Computed values

When self-trapped holes (a peroxide at charge +2) in amorphous Ga-Zn oxide (Ga:Zn = 2:1) (on atoms within a few Å of an O site at the top of the valence band, originally bonded to Ga at 1.85 Å, Zn at 1.91 Å, Zn at 1.94 Å) is calculated with DFT (r2SCAN) (remark: a learned potential made the glass; not checked against measurements, and a related check on crystals missed; a single hole may be bound too weakly; one site in one model; the holes would rather be in the valence band), the effective correlation energy U is 0.40 eV. We ran RPBE//rev-vdW-DF2 on Ir(CH3NC(CH2)NCH3) adsorbed on Si-terminated IrSi(011) (axes b < a < c) (remark: the same calculation in rev-vdW-DF2 missed its lab check) and found that its energy of formation from Ir(s), CH4(g), NH3(g) and H2(g) is 5.91 eV. When the intermediate in the aqueous cleavage of the Ge-O bond of Ge(OH)3-OSiH3 (a cluster model of SiGe's oxide) by H2PO4⁻ (3 further explicit waters, etchant at 1 mol/L, associative path; at this point: adduct) is calculated with ωB97M-V/SMD//B3LYP-D4, the Ge-O WBO (bond to leaving group) is 0.56, the IAO partial charge of the central Ge is 1.73 e and the net atomic charge of the leaving O from IAO population analysis is -0.99 e. We ran DFT (r2SCAN) on an O atom (neighbours Zn at 1.88 Å (which has 4 O), Zn at 1.98 Å (4 O), Zn at 2.05 Å (4 O), In at 2.28 Å (6 O)) in amorphous In-Zn oxide (In:Zn = 1:3) (defect-free, quenched sample 3) (remark: not checked against measurements; a learned potential made the glass) and found that its O 1s BE shift (initial state only) vs. mean O BE of the defect-free film is -0.20 eV. We ran optB88-vdW//rev-vdW-DF2 on the (10-11) surface of Pd2Si (P-62m) (outer planes as cut: Pd/Si/PdSi/Si at depths of 0.0/0.2/0.7/1.2 Å) (remark: not checked against measurements) and found that its surface energy per unit area (at mid-range chemical potentials) is 1.47 J/m^2. When the reaction RuO(OH)* → RuO* + OH* on Ru(0001) is calculated with r2SCAN+rVV10//rev-vdW-DF2 (remark: this method puts whole depositions too far uphill), the reaction energy with each species adsorbed separately is 0.33 eV. When the splitting of surface-bound SiOC(CH3)(CHC(CH3)(O)) into surface-bound acac and one Si adatom on the (0001) face of Co (acac: acetylacetonate) is calculated with r2SCAN+rVV10//rev-vdW-DF2 (remark: the same calculation in rev-vdW-DF2 missed its lab check), the forward activation barrier from the adsorbed reactant is 0.42 eV. We ran HSE06 on r2SCAN geometries on a Zn atom (bonded to 4 O at 1.91 to 2.13 Å) in a-InGaZnO4 (cooling rate 3 K/ps) (pristine structure from quench run 8) (remark: such values missed their lab check; a learned potential made the glass) and found that its C_Q(⁶⁷Zn) is -28.1 MHz. When an S atom (in C2H5S; bonded to C, and to 2 In of the surface) of the adsorbed product of the step OH* + EtSH → SEt* + H2O on hydroxylated bixbyite In2O3(111) surface with 3.4 bridging OH groups per nm² (adsorbed at an areal density of 0.56/nm²) is calculated with HSE06 ΔSCF on r2SCAN+rVV10 geometries (remark: not checked against measurements; the product may have lower forms), the ΔBE(S 2p3/2) vs. S bonded to H and C in EtSH(g) is -3.05 eV. We ran harmonic transition-state theory on r2SCAN+rVV10//rev-vdW-DF2 on the reaction Ni(CH2CHCH2)* + H* → Ni* + CH3CHCH2* on Al/Ni-terminated NiAl(110) (remark: the same calculation in rev-vdW-DF2 missed its lab check on barriers; the saddle is only one stage's, and another may be higher; DFT didn't follow the whole path) and found that its base-10 logarithm of the per-site forward rate constant in s⁻¹ at 200 °C and unit coverages is -2.1, its base-10 logarithm of the per-site forward rate constant in s⁻¹ at 300 °C and unit coverages is 0.3, its base-10 logarithm of the per-site forward rate constant in s⁻¹ at 400 °C and unit coverages is 2.0 and its log10 of the reverse rate coefficient in s⁻¹ per surface site at 300 °C, for unit coverages of the reacting species is 9.6. We ran PBE0-D3(BJ)//ωB97X-D3(BJ) on the gas-phase dissociation ScEtCl2 → ScEtCl + Cl (remark: not checked against measurements) and found that its ΔE_diss(0 K) is 5.34 eV. When a surface Al atom (bonded to 5 O, and to O of the adsorbate; 2.0 Å below the adsorbate-free surface's top heavy atom) beside intact adsorbed HCHO on amorphous Al2O3 with 7.2 OH per nm² (coverage 0.90 per nm²) is calculated with r2SCAN on r2SCAN+rVV10 geometries (remark: one small patch, and a learned potential made the glass; the surface is metastable, as it has a lower form; at best metastable, as a reacted form is lower), the ground-state QTAIM charge of Al is 2.52 e and the final-state partial charge on Al from Bader analysis, including the charge of the core hole is 2.97 e. When the reaction Hf* + 4 F* + 3 SiBr4(g) → Hf vacancy + HfFBr3(g) + 3 SiFBr3(g) at a top Hf atom (originally bonded to 5 F and 1 O) on amorphous HfO2 with 6.7×10¹⁴ F atoms/cm² (1.19 nm² slab cell) is calculated with r2SCAN+rVV10 (remark: this method missed its lab check on which materials etch; one patch of a glass that a learned potential made; the surface is metastable, as it has a lower form), the net reaction energy per atom removed is 3.23 eV. When a P–F defect pair (P_Si–F_i) in quartz (SiO2) (P3221, no. 154) (charge +1, spin 1/2, about C1 symmetry, nucleus: Si with 4 O at 1.62 to 1.88 Å and 1 F at 1.64 Å, 1.88 Å from the atom with the most spin) is calculated with hybrid DFT (HSE06) (remark: HSE06, which gave the structure, may spread the hole too far; the isotropic part lacks core polarization), the isotropic hyperfine interaction with the ²⁹Si nucleus is 14.8 MHz and the anisotropic part b of the silicon-29 hyperfine interaction (where A∥ = a + 2b) is -0.43 MHz. We ran r2SCAN+rVV10 on one Sb atom on suspended graphene with a V2 defect whose 4 dangling-bond atoms are exchanged alternately for N and O (relaxed adsorption geometry) (remark: this method missed its lab check) and found that its distance from the sheet's mid-plane is 0.94 angstrom. We ran PBE0-D3(BJ)//ωB97X-D3(BJ) on the gas-phase dissociative electron attachment e⁻ + MoCl4I → MoCl4⁻ + I (remark: not checked against measurements) and found that its reaction threshold energy from thermochemistry at 0 K is -2.00 eV. When the gas-phase reaction AlH2(NiPr2) → AlH2(NHiPr) + propene is calculated with transition-state theory on ωB97M(2)//PBE0-D3(BJ) (remark: not checked against measurements), the log10 of the first-order rate coefficient at the high-pressure limit, in s⁻¹, at 200 °C is -19.4, the log10 of the first-order rate coefficient at the high-pressure limit, in s⁻¹, at 300 °C is -13.6 and the log10 of the first-order rate coefficient at the high-pressure limit, in s⁻¹, at 400 °C is -9.6. We ran r2SCAN+rVV10//rev-vdW-DF2 on the reaction RhCp(CO)2* + O* → Rh(CO)2* + cyclo[CH(O)CHCHCHCH]* on Rh(111) (remark: this method puts whole depositions too far uphill; the slab's lower magnetic state isn't used) and found that its reaction energy with each species adsorbed separately is 0.05 eV. We ran LAK + Boltzmann transport on D513 Ni2Al3(11-20) under a thin melt-quenched Al2O3 layer (layer of 52 atoms per nm², mean of 2 samples, 135 Å² surface cell) (remark: the same calculation in r2SCAN missed its lab check on pure metals; a learned potential made the layer) and found that its surface diffuseness 1 − p (0 = fully specular) is 0.728, its dρ/d(1/t) per surface in the thick-film limit, averaged over transport directions is 23.01 μΩ cm nm, its surface-scattering contribution to the resistivity–thickness product per surface, thick-film limit, current along [0001] is 26.86 μΩ cm nm and its surface-scattering contribution to the resistivity–thickness product per surface, thick-film limit, current along [1-100] is 19.17 μΩ cm nm. We ran DFT (r2SCAN) on an O atom (bonded to 2 In and 1 Zn; 3.99 Å from the defect) at an O vacancy (charge +2; the missing O was bonded to 2 In and 1 Zn; nearest metals In at 2.0 Å, In at 2.1 Å, Zn at 2.8 Å, Zn at 3.3 Å and Zn at 3.5 Å) in amorphous indium-zinc oxide (1:1 In:Zn) (remark: such values missed their lab check; a learned potential made the glass) and found that its ¹⁷O quadrupolar coupling constant C_Q is 5.01 MHz and its η (EFG) is 0.53. We ran LDA + Kubo-Greenwood on PBEsol geometries on randomly placed B atoms on Si sites in WSi2 (I4/mmm, no. 139) (c = 12.2/100 per lattice site, or 18% relative to Si sites only, static ions, directional average) (remark: not checked against measurements; the extrapolation to zero broadening is over 20% unsure; the host has few or slow carriers, so it may be off severalfold) and found that its electrical resistivity in the T → 0 limit is 43.6 micro-ohm cm and its specific residual resistivity of the defects ρ0/c is 3.6 μΩ cm per % of sites. When gaseous GaF2Br (name: bromodifluorogallium) is calculated with CCSD(T)//ωB97X-D3(BJ) (remark: not checked against measurements), the first adiabatic ionization energy is 11.41 eV, the vertical electron affinity is 0.61 eV, the adiabatic EA is 1.83 eV and the vertical detachment energy (VDE) of the anion is 3.18 eV. We ran PBE0-D3(BJ)/SMD//B3LYP-D4 on the aqueous oxidation of the Si-Ge bond of SiH2(GeH3)-GeH3 (a cluster model of SiGe) by H2O2 with NH3 (3 further explicit waters, etchant at 1 mol/L, its parts already together, multistep oxidation) (remark: this method missed its lab check; ωB97M-V's barriers for Ge and SiGe are far above those from measured etch rates) and found that its Gibbs energy of activation at 25 °C taken as the largest increase from the reactants or any preceding minimum is 81.2 kJ mol⁻¹ and its log10 of the reaction rate per bond in 1/s from the Eyring equation at 25 °C with the preassociated etchant complex at 1 M is -1.4. We ran HSE06 + one-dimensional multiphonon theory on Ag on Ga's site in beta-Ga2O3 (C2/m) (on the Ga site with 6 O neighbours at a mean 2.00 Å, net spin 2 μB at charge 0 and 1 μB at charge -1) (remark: the host also self-traps holes; other routes probably dominate; such values missed their lab check badly, and real capture can be far faster) and found that its hole capture cross section by direct multiphonon emission at 300 K for the defect in charge state -1 is 1.7e-18 cm², its hole capture cross section by direct multiphonon emission at 150 K for the defect in charge state -1 is 6.6e-19 cm², its hole capture cross section by direct multiphonon emission at 450 K for the defect in charge state -1 is 6.3e-18 cm², its hole trapping coefficient at 300 K via direct multiphonon emission, trap charge state -1 prior to capture is 1e-11 cm³/s and its Ea(σp) near 300 K, q = -1 before capture is 0.07 eV.